First-principles data

Within vdW-DF-cx, Sc2BiTe [C2/m] is found to have an electronic DOS in a window of about ±0.4 eV centered on the Fermi energy of 0.620 states/eV per atom.
Ni3PdZn8 [Pm-3m] was studied in GGA-PBEsol (remark: doubtful), where its electronic DOS in a window of about ±0.4 eV centered on the Fermi energy equals 0.394 states/eV per atom.
NbN [P-62m] was studied in r2SCAN meta-GGA, where its electronic DOS in a window of about ±0.4 eV centered on the Fermi energy equals 0.155 states/eV per atom and its maximum zone-centre vibrational frequency of the computational cell equals 665.8 cm-1.
Within r2SCAN+rVV10, Zr6Ti4AgAu [I4/mmm] is found to have an electronic DOS in a window of about ±0.4 eV centered on the Fermi energy of 1.071 states/eV per atom.
LuHfGe4 [Pm] was studied in optB88-vdW, where its electronic DOS in a window of about ±0.4 eV centered on the Fermi energy equals 0.316 states/eV per atom.
Within HISS, ordered Y3CuAl0.5In1.5 [I4mm] is found to have an electronic DOS in a window of about ±0.4 eV centered on the Fermi energy of 0.450 states/eV per atom.
Within MS2, rock-salt zirconium monoxide is found to have an electronic DOS in a window of about ±0.4 eV centered on the Fermi energy of 0.468 states/eV per atom.
Within r2SCAN meta-GGA, Mn8BC3 [P422] is found to have an electronic DOS in a window of about ±0.4 eV centered on the Fermi energy of 1.095 states/eV per atom and a maximum zone-centre vibrational frequency of the computational cell of 601.5 cm-1.
Within optB88-vdW, Al2B5N6P [R3m] ((0001) plane strained biaxially by -1.5%) is found to have an electronic DOS in a window of about ±0.4 eV centered on the Fermi energy of 0.043 states/eV per atom.
Ti3SnN2 [P63/mmc] was studied in rev-vdW-DF2, where its electronic DOS in a window of about ±0.4 eV centered on the Fermi energy equals 0.568 states/eV per atom.
Within GGA-PBEsol, ZrAuZn [Amm2] is found to have an electronic DOS in a window of about ±0.4 eV centered on the Fermi energy of 0.559 states/eV per atom and a maximum zone-centre vibrational frequency of the computational cell of 229.7 cm-1.
SrCdCu4O6 [Pmm2] (ε_biax = +3.6% in the (001) plane, all other strains zero) was studied in AM05+U, where its electronic DOS in a window of about ±0.4 eV centered on the Fermi energy equals 0.311 states/eV per atom.